vdW-DF2 predicts that the (10-10) surface of Sr2Ag6Sn (space group P-3m1) (10.3 Å film) has an average DOS within approximately ±0.2 eV of the Fermi level of 0.456 states/eV per atom. HSE06 predicts that HfGaAl (space group P4/nmm) has a computed band gap of 0.00 eV. HSE06 predicts that the (11-20) facet of ordered In0.2Al0.8As0.8Sb0.2 (space group R3m) (6.2 Å slab) has a mean nearest-neighbour distance of 2.481 Å, a distance between the top and bottom atomic planes of the slab of 4.919 Å and a smallest interatomic separation of 2.421 Å. LDA predicts that HfZr2PtAu2Al3 (space group Amm2) has an average DOS within approximately ±0.4 eV of the Fermi level of 0.443 states/eV per atom. HSE06 predicts that the (11-20) facet of ScHf2Zr4 (space group R-3m) (4.8 Å slab) has an average DOS within approximately ±0.2 eV of the Fermi level of 0.851 states/eV per atom. WC predicts that the (110) facet of VNi2Al3 (space group P4/mmm) (7.8 Å slab) (remark: doubtful: it includes the strain energy of another functional's geometry) has a specific surface energy of 2.06 J/m². PBEsol predicts that the (001) facet of MgSc6Ir5 (space group Immm) (13.7 Å slab) has a specific surface energy of 1.87 J/m². r2SCAN+rVV10 gives the (001) facet of CrCo (space group Pmma) (17.2 Å slab) an average DOS within approximately ±0.2 eV of the Fermi level of 1.061 states/eV per atom. TM gives the (110) facet of CsNa2Bi (space group Fm-3m) (11.5 Å slab) a conduction band minimum below the vacuum level of 2.18 eV. r2SCAN-L predicts that the (101) surface of InGa2Sn (space group P4/nmm) (12.3 Å film) has a work function φ of 4.06 eV. r2SCAN+D3(BJ) gives a neutral Mg_{Ag} center in CsMgAgS2 (space group Cmme) (relative to the pure elements, supercell of 30 atoms) (remark: doubtful: it includes the strain energy of another functional's geometry) a defect formation energy of 0.49 eV. r2SCAN predicts that a Sn_{Fe} center in Rb2LiFeF6 (space group Fm-3m) (1-in-4 replacement) has a net magnetic moment of the simulation cell (spin only) of 14 μB and a highest spin magnetic moment among all atomic sites of 4.102 μB.